First-principles data

In (space group I4/mmm), body-centred tetragonal structure, in tension along [100], other stresses relaxed; r²SCAN (remark: in r2SCAN the structure is unstable, or nearly so, even before it's strained); minimum In–In distance at maximum stress among atoms that are neighbors in the unstrained crystal: 3.26 Å; maximum In-In distance at maximum stress among pairs that are neighbors at zero strain: 3.37 Å